Calculated properties

r2SCAN+D3(BJ) run on C6Br4O6Ru2 [No. 12], +1.2% shear strain between [100] and [010] (remark: doubtful) finished: hole effective mass (harmonic mean over directions) = 5.346 m_e
PBEsol run on Pd2Ti2SiGe [No. 11], at 8 GPa (remark: doubtful: the average over energy may be far from the value at the Fermi level itself, and can even change the other way) finished: DOS near EF (about ±0.4 eV) = 0.423 states/eV per atom
LDA run on Co6N [No. 162], spins ferromagnetic finished: DOS near EF (about ±0.2 eV) = 1.196 states/eV per atom, spin polarization ratio near the Fermi energy = -49.49 %, largest local spin magnetic moment μ_spin = 1.309 Bohr magnetons
MS0 run on Hf2N2Se [P63/mmc], +1.6% biaxial strain in the (0001) plane, other dimensions held finished: conduction-band effective mass = 0.44 m_e